{"compound": "gaseous MeOCH2CH2OMe⁺", "system": "doublet, cation of: 1,2-dimethoxyethane", "method": "ωB97X-D3(BJ)", "lowest Hirshfeld spin population on a single O atom": 0.25, "max. Hirshfeld spin on any one O atom": 0.29, "minimum Hirshfeld spin population on a single CH₂ group": 0.18, "highest Hirshfeld spin density on any one CH₂ group": 0.19}
{"compound": "gaseous CrO2Cl2⁺", "system": "doublet, rearranged, cation of: dichlorodioxochromium", "method": "ωB97X-D3(BJ)", "lowest Hirshfeld spin population on a single O atom": -0.17, "max. Hirshfeld spin on any one O atom": -0.01, "lowest Hirshfeld spin population on a single Cl atom": -0.01, "max. Hirshfeld spin on any one Cl atom": 0.00}